Computed values

When Ni$_{3}$CuAl$_{2}$ (No. 164) is calculated with PBE, the calculated E$_{g}$ is 0.0 eV.
We ran HSE06 on KAg$_{3}$HfSe$_{4}$ (No. 215) and found that its net magnetic moment μ is 0.0 μB/atom.
When Sr$_{2}$MnTcO$_{6}$ (No. 225) is calculated with r²SCAN, the average volume per atom is 12 A^3/atom.
When RbCuRu$_{2}$O$_{6}$ (No. 63) is calculated with r²SCAN+rVV10, the density is 4.92 g/cm³, the signed distance to the hull of all other phases (positive above) is 65 meV/atom, the cohesive energy of the solid is 4.72 eV atom⁻¹ and the electronic DOS g(E$_{F}$) is 0.39 per eV per atom.